clean monoclinic HfO<sub>2</sub>(001) substrate after H<sub>2</sub>S adsorption, coverage 0.95 per nm², reacted: split into SH (on Hf) and H (on O), 1 S-H bond opened by ωB97M-V//r²SCAN+rVV10 (remark: not checked against measurements; the surface is metastable, as it has a lower form; other products may be lower) => reactive adsorption energy from the gas (negative if exothermic) -2.42 eV
CF adsorbed on silanol-terminated α-quartz SiO<sub>2</sub>(0001), 9.7 geminal Si–OH nm⁻², coverage 0.70 per nm², reacted: CHOF (with OH from the surface, on Si) by ωB97M-V//r²SCAN+rVV10 (remark: the same calculation in r2SCAN+rVV10 missed its lab check; other products may be lower) => reactive adsorption energy from the gas (negative if exothermic) -1.49 eV
Hf(NEt2)4 adsorbed on Si(100)-(2×1), with one OH and one H on each dimer, and every OH on the same side of the row, coverage 0.42 per nm², reacted: HfC16H41N4 (with H from the surface, on O) by HSE06-D3//r²SCAN+rVV10 (remark: not checked against measurements; other products may be lower) => reactive adsorption energy from the gas (negative if exothermic) -2.01 eV
TiCl<sub>4</sub> adsorbate on an unpassivated Si<sub>0.5</sub>Ge<sub>0.5</sub>(100) substrate, p(2×2) buckled-dimer reconstruction, coverage 0.82 per nm², reacted: split into TiCl3 (on Ge and Si) and Cl (on Si), 1 Ti-Cl bond opened by r²SCAN+rVV10 (remark: this method missed its lab check; one random arrangement of the alloy; other products may be lower) => reactive adsorption energy from the gas (negative if exothermic) -2.17 eV
HCl/α-Al<sub>2</sub>O<sub>3</sub>(0001) adsorption system, bare surface, coverage 0.73 per nm², reacted: split into Cl (on Al) and H (on O), 1 Cl-H bond opened by HSE06-D3//r²SCAN+rVV10 (remark: not checked against measurements) => reactive adsorption energy from the gas (negative if exothermic) -2.26 eV
MoOCl<sub>4</sub> on Ru(0001) with one hcp-hollow O per four surface Ru atoms in a (2×2) arrangement, coverage 0.99 per nm², reacted: split into MoOCl3 (on O and Ru) and Cl (on Ru), 1 Mo-Cl bond opened by rev-vdW-DF2 (remark: not checked against measurements; other products may be lower) => reactive adsorption energy from the gas (negative if exothermic) -3.76 eV
CH<sub>2</sub> on an otherwise clean Rh(111) surface, coverage 1.01 per nm², reacted: split into CH (on Rh) and H (on Rh), 1 C-H bond opened by rev-vdW-DF2 (remark: the same calculation in r2SCAN+rVV10 missed its lab check; other products may be lower) => reactive adsorption energy from the gas (negative if exothermic) -4.96 eV
SiHCl3 adsorbed on bare Ge(100), with buckled dimers (p(2×2)), coverage 0.78 per nm², reacted: split into SiHCl2 (on Ge) and Cl (on Ge), 1 Si-Cl bond opened by r²SCAN+rVV10 (remark: this method missed its lab check; other products may be lower) => reactive adsorption energy from the gas (negative if exothermic) -1.64 eV
thiophene adsorbed on bare Co(0001), coverage 1.19 per nm², reacted: its S on 2 Co, 1 of its C on 3 Co, 3 of its C on 1 Co, rearranged, and in the adsorbate 1 S-C bond opened by r²SCAN+rVV10 (remark: this method missed its lab check; other products may be lower) => reactive adsorption energy from the gas (negative if exothermic) -2.58 eV
BCl3 adsorbed on bare β-Ga2O3(010), coverage 0.73 per nm², reacted: split into BCl2 (on Ga and O) and Cl (on Ga), 1 B-Cl bond opened by rev-vdW-DF2//r²SCAN+rVV10 (remark: not checked against measurements; the surface is metastable, as it has a lower form; other products may be lower) => reactive adsorption energy from the gas (negative if exothermic) -3.73 eV
HfCl<sub>4</sub>/wurtzite ZnO(10-10) adsorption system, fluorinated surface with 11.9 fluorine atoms/nm², coverage 0.75 per nm², reacted: split into HfCl3 (on F, O and Zn) and Cl (on Zn), 1 Hf-Cl bond opened by HSE06-D3//r²SCAN+rVV10 (remark: not checked against measurements; the surface is metastable, as it has a lower form; other products may be lower) => reactive adsorption energy from the gas (negative if exothermic) -2.84 eV
ClF<sub>3</sub> adsorbed on NH<sub>2</sub>/NH<sub>3</sub>-terminated AlN(0001), 3 NH<sub>2</sub> and 1 NH<sub>3</sub> per 4 top Al atoms, coverage 1.00 per nm², reacted: split into F2Cl (unbound) and F (on H), 1 Cl-F bond opened by r²SCAN+rVV10 (remark: not checked against measurements; the slab has an unscreened polarization field; other products may be lower) => reactive adsorption energy from the gas (negative if exothermic) -3.58 eV
adsorbed Br<sub>2</sub> on clean Pnma NiSi(010), with b the shortest cell edge, coverage 0.89 per nm², reacted: split into 2 × Br (on Si), 1 Br-Br bond opened by r²SCAN+rVV10 (remark: not checked against measurements; the thin slab distorts; the surface is metastable, as it has a lower form) => reactive adsorption energy from the gas (negative if exothermic) -4.47 eV
atomic H adsorbed on TiN(111), with a full layer of O in the places of the next N, and H on one O in three, coverage 1.08 per nm², reacted: H2 (with H from the surface, unbound) by vdW-DF2 (remark: not checked against measurements; an idealized termination; other products may be lower) => reactive adsorption energy from the gas (negative if exothermic) -2.89 eV
Si<sub>2</sub>H<sub>6</sub> on clean anatase TiO<sub>2</sub>(101), coverage 0.86 per nm², reacted: split into SiH2 (on O) and SiH4 (unbound), 1 Si-H and 1 Si-Si bonds opened and 1 Si-H bond formed by rev-vdW-DF2//r²SCAN+rVV10 (remark: not checked against measurements; electrons probably enter the slab's conduction band, so it's sensitive to the cell and method; other products may be lower) => reactive adsorption energy from the gas (negative if exothermic) -1.64 eV
SiH2(NEt2)2 adsorbed on hydroxylated rutile SnO2(110), with 4.7 terminal OH and 4.7 bridging OH per nm², coverage 0.58 per nm², reacted: SiC8H23N2 (with H from the surface, on O) by rev-vdW-DF2//r²SCAN+rVV10 (remark: not checked against measurements; depends on the slab's thickness; other products may be lower) => reactive adsorption energy from the gas (negative if exothermic) -1.00 eV
SiCl<sub>4</sub> on an otherwise clean Ni(100) surface, coverage 1.04 per nm², reacted: split into SiCl (on Ni) and 3 × Cl (on Ni), 3 Si-Cl bonds opened by rev-vdW-DF2 (remark: the same calculation in r2SCAN+rVV10 missed its lab check; other products may be lower) => reactive adsorption energy from the gas (negative if exothermic) -4.52 eV
CoCp(CO)2 adsorbed on bare Ir(111), coverage 0.98 per nm², reacted: split into CoC5H5 (on Ir) and 2 × CO (on Ir), 2 Co-C bonds opened by vdW-DF2 (remark: the same calculation in r2SCAN+rVV10 missed its lab check; other products may be lower) => reactive adsorption energy from the gas (negative if exothermic) -3.14 eV
Mo(C6H6)2 adsorbed on bare Mo(110), coverage 0.89 per nm², reacted: split into MoC12H11 (on Mo) and H (on Mo), 3 Mo-C and 2 C-H bonds opened and 1 Mo-H bond formed by rev-vdW-DF2 (remark: the same calculation in r2SCAN+rVV10 missed its lab check; other products may be lower) => reactive adsorption energy from the gas (negative if exothermic) -3.75 eV